With HSE06+D3(BJ), we obtain for interstitial hydrogen near the interface between amorphous HfO2 and monolayer WS2 (0.4 Å into monolayer WS2 from interface 2, bonded to 1 O in charge state +1 and to 1 Hf in charge state -1) (remark: one site in one model; this method missed its lab check) a U_eff (q = 0) of -2.83 eV.

With transition-state theory on RPBE with r²SCAN+rVV10's prefactor, we obtain for one adsorbed Nb atom on an Pt(111) substrate (remark: the same calculation in r2SCAN+rVV10 missed its lab check on barriers) an adatom hop rate per path along the easy diffusion direction at 25 °C of 2.9e+08 s⁻¹, an adatom hop rate per path along the easy diffusion direction at 100 °C of 2e+09 s⁻¹, an adatom hop rate per path along the easy diffusion direction at 250 °C of 1.8e+10 s⁻¹ and an adatom hop rate per path along the easy diffusion direction at 400 °C of 6e+10 s⁻¹.

With DFT (r2SCAN), we obtain for wurtzite AlN with Sr on 12.5% of the cation sites and Hf on 12.5% of the cation sites (stress-free, one quasi-random Al36Sr6Hf6N48 cell) a longitudinal acoustic velocity along c (open circuit) of 7.71 km/s.

With HSE06 on r²SCAN geometries, we obtain for an O atom (bonded to 1 In and 2 Zn; 3.58 Å from the defect) at an O vacancy holding one H (charge +1; as H on metal; the missing O was bonded to 2 In and 1 Zn; nearest metals In at 2.1 Å, Zn at 2.5 Å, Zn at 2.6 Å, In at 2.7 Å and Zn at 3.2 Å) in amorphous indium gallium zinc oxide with an atomic ratio of In:Ga:Zn = 2:1:2 (remark: such values missed their lab check; a learned potential made the glass) a C_Q(¹⁷O) of -4.59 MHz.

Calculations on self-trapped holes (a peroxide at charge +2) in amorphous In-Ga oxide (In:Ga = 1:5) (Fermi level at the conduction band minimum, against the perfect film) with DD-PBE0 (remark: a learned potential made the glass; not checked against measurements, and a related check on crystals missed) yield a spread (standard deviation) across sites of the defect formation energy for the Fermi level at the valence-band top, charge state +2 of 0.31 eV.

Calculations on inward migration of phosphorus at the Si/Ti-terminated (210) surface of TiSi (axes b < c < a, 1.0 P atoms/nm², from its most stable site on the surface to that up to 2.15 Å deep) with RPBE on rescaled rev-vdW-DF2 geometries (remark: not checked against measurements; a lower route may have been missed; the saddle leads to a state with a displaced host atom) yield an overall energy barrier without zero-point correction of 2.90 eV.

Calculations on F on O's site in amorphous InGaZnO4 of low density (5.24 g/cm³) (mean over sites) with HSE06 + transition-state theory with r²SCAN prefactors (remark: a learned potential made the glass; not checked against measurements; a lower hop is often missed; one hop doesn't show how mobile it is) yield a log10 of the lowest-barrier hop rate per second, charge +1, F moving to another site, at 100 °C of -4.0, a log10 of the lowest-barrier hop rate per second, charge +1, F moving to another site, at 250 °C of 0.9 and a log10 of the lowest-barrier hop rate per second, charge +1, F moving to another site, at 400 °C of 3.7.

With r²SCAN + transition-state theory with a kT/h prefactor, we obtain for a vacant O site near the interface of orthorhombic-phase Hf0.5Zr0.5O2(100) on amorphous SiO2 (1.8 Å into the amorphous SiO2 from interface 1, total charge 0, reaction: Si-Si + HF → Si-F + H-Si) (remark: one path at one site in one model; an end point may not be fully relaxed; may include a change elsewhere in the stack; not checked against measurements) a log10 of the forward rate constant (s⁻¹) from the ZPE-corrected barrier at 125 °C of -6.3 and a log10 of the forward rate constant (s⁻¹) from the ZPE-corrected barrier at 400 °C of 1.8.

Calculations on the recoil ejection of W from the surface of H-modified W(110) (1.2 H nm⁻² added to the bare surface) (single MD trajectory, 11.1 eV outward normal recoil of W (10 W-W, 1 W-H surface bonds, depth 1.10 Å below the top atom), cell area 0.85 nm², 0 K) with r²SCAN molecular dynamics yield an instantaneous restoring force experienced by W at time 164.27 fs of 1.12 eV/Å, an instantaneous restoring force experienced by W at time 211.48 fs of 0.54 eV/Å and an instantaneous restoring force experienced by W at time 267.52 fs of 0.24 eV/Å.

With DFT (r2SCAN), we obtain for an excess In atom in non-crystalline Ta39Al14N47 (relaxation started from the biggest holes in the network, averaged over sites) (remark: not checked against measurements; a learned potential made the glass) an incorporation energy with respect to bulk In of 2.88 eV.

Calculations on Au migration by the vacancy mechanism in RuAl [Pm-3m] (starting from Au on Al's site and a vacancy of Al, whose lowest pair has Au moved to Ru's site) with DFT (r2SCAN) (remark: not checked against measurements; a structure wasn't relaxed in its final electronic state; the lowest pair isn't fully relaxed; a lower, disordered structure isn't counted; the vacancy wasn't relaxed in its final electronic state) yield a solute–vacancy binding enthalpy at 0 K (positive when the pair is bound) of 0.46 eV.

Calculations on a Ga atom (neighbours O at 1.84, 1.86 and 1.87 Å; H at 1.60 Å; nearest metal Zn at 3.01 Å; 1.6 Å from the defect) at an O vacancy holding one H (charge +1; as H on metal; the missing O was bonded to 2 Ga and 1 Zn; nearest metals Ga at 1.7 Å, Zn at 2.2 Å, Ga at 2.9 Å, Ga at 3.0 Å and Zn at 3.3 Å) in amorphous In-Ga-Zn oxide (In:Ga:Zn = 1:2:1) with HSE06 ΔSCF on r²SCAN geometries (remark: not checked against measurements; a learned potential made the glass; includes a lasting rearrangement of the glass; without the cell's charged background, about 0.2 eV higher per unit of positive charge) yield a XPS chemical shift ΔEb of the Ga 2p level relative to its mean in the defect-free film of 0.07 eV.

Calculations on the gas-phase dissociative ionization e⁻ + ZrH(iPr)3 → ZrH(iPr)2⁺ (rearranged) + iPr + 2 e⁻ with r²SCAN-D4//ωB97X-D3(BJ) (remark: not checked against measurements) yield an Eth (thermochemical, 0 K) of 7.70 eV.

With DD-r²SCAN, we obtain for the complex formed by W substituting for Hf and a Hf vacancy in monoclinic HfO2 (net magnetization 1 μB (q = +1), 0 μB (q = 0), metastable geometry for q = 0) (remark: one charge is never the lowest (negative U); such values missed their lab check) a vertical transition energy for radiative electron capture, initial charge state +1 of 2.67 eV and a vertical electron photoionization energy of the defect in charge state 0 of 5.98 eV.

Calculations on cleavage on the (11-20) plane of SiO2 [P3121] (α-quartz structure, a corrugated cut whose sides interlock by 1.05 Å, with O outermost on both sides) with DFT (r2SCAN) yield a number of broken bonds per unit area of 8.7 per nm² and a longitudinal stiffness coefficient C_nnnn along the plane normal n of 85 GPa.

Calculations on an O atom (neighbours Zn at 1.80 Å (which has 3 O), Ga at 1.89 Å (4 O), Zn at 1.99 Å (5 O), Zn at 2.16 Å (4 O); 3.59 Å from the defect) at an O vacancy (charge +2; the missing O was bonded to 1 Ga and 3 Zn; nearest metals Zn at 2.5 Å, Zn at 2.7 Å, Zn at 2.8 Å, Zn at 2.9 Å and Ga at 3.0 Å) in amorphous Ga-Zn oxide (Ga:Zn = 1:2) (1 eV broadening, energy scale calibrated to ZnO's measured peak) with r²SCAN with half a core hole (remark: such values missed their lab check; a learned potential made the glass; includes a lasting rearrangement of the glass) yield an O K-edge XANES onset energy at σ = 0.25 Mb of 532.12 eV, a normalized first moment of the O K-edge XAS spectrum over 528–548 eV of 539.32 eV, a photon energy of the 1st of 3 absorption maxima at the oxygen K edge of 537.5 eV, an O K-edge absorption peak energy (2nd of 3 peaks) of 538.9 eV and an E_peak (O K-edge absorption, peak 3 of 3) of 546.9 eV.